crystal; case; functional; remark; result
amorphous WO3 with 4.1 OH per nm² (a model of tungsten's native oxide); reaction O-H* + Ru(PhEt)(Et-chd) → O-Ru(PhEt)(Et-chd·H)* (Ru(PhEt)(Et-chd) = (1-ethyl-1,4-cyclohexadiene)(ethylbenzene)ruthenium), 1.46 nm² cell; r2SCAN+rVV10; "not checked against measurements; one patch of a glass that a learned potential made"; reaction energy to the adsorbed products, relative to the separated reactants -1.60 eV
amorphous Si3N4 with surface densities of 4.3 NH2 and 4.3 NH per nm²; "reaction N-H* + Ru(tmm)(CO)3 → N-Ru(CO)3(tmm·H)* (Ru(tmm)(CO)3 = tricarbonyl(trimethylenemethane)ruthenium) at a full inhibitor layer of benzotriazole (bound by benzotriazole + NH2* → C6H4N3* + NH3; 3.4 per nm²), less one molecule per cell,, slab cell with a surface area of 1.16 nm²"; HSE06-D3(BJ)//r2SCAN+rVV10; "not checked against measurements; its edge-sharing tetrahedra may be unusually reactive; one patch of a glass that a learned potential made; the slab has a lower form"; reaction energy to the adsorbed products, relative to the separated reactants 0.50 eV
elementary step cyclo[CH(O)CHCHCHCHCH]* + O* -> cyclo[CCHCH(O)CHCHCH]* + OH* on the Ir(111) surface; -; r2SCAN+rVV10//rev-vdW-DF2; not checked against measurements; energy change of the surface reaction, each species adsorbed on its own 0.79 eV
Al3O3N with an amorphous structure; reaction Al-O + H2O → Al-OH + H-O of one molecule with one Al-O bond, lowest among the bonds of this kind examined; PBE0-D3(BJ) on r2SCAN+rVV10 geometries; "the same calculation in r2SCAN+rVV10 missed its lab check on reaction energies; a learned potential made the glass; the search is unsure in glasses with a metal"; product-state energy with the free molecule plus empty glass as the zero of energy (negative = more stable) -1.05 eV
a-Ta2O5 (4.7 OH/nm²); "reaction O-H* + Ru(tmm)(CO)3 → O-Ru(CO)3(tmm·H)* (Ru(tmm)(CO)3 = tricarbonyl(trimethylenemethane)ruthenium) at a full inhibitor layer of butanethiol (bound by BuSH + OH* → C4H9S* + H2O; 3.1 per nm²), less one molecule per cell,, slab cell with a surface area of 1.27 nm²"; rev-vdW-DF2//r2SCAN+rVV10; "not checked against measurements; one patch of a glass that a learned potential made; the slab has a lower form"; reaction energy to the adsorbed products, relative to the separated reactants -0.74 eV
CH3C(C)N(ads) → CH3CC(ads) + N(ads) on the Co(0001) surface; -; rev-vdW-DF2; not checked against measurements; energy change of the surface reaction, each species adsorbed on its own -0.26 eV
fragmentation of adsorbed SiBrN(CH3)2 into N(CH3)2 and SiBr adspecies on Si-terminated TaSi2(10-12); -; r2SCAN+rVV10//rev-vdW-DF2; not checked against measurements; energy change of the surface reaction, each species adsorbed on its own -0.27 eV
reaction Al(C2H5)2(hfac)* → Al(C2H5)(hfac)* + C2H5* on Al-terminated θ-CuAl2(001); hfac: hexafluoroacetylacetonate; r2SCAN+rVV10//rev-vdW-DF2; this method puts whole depositions too far uphill; energy change of the surface reaction, each species adsorbed on its own -0.37 eV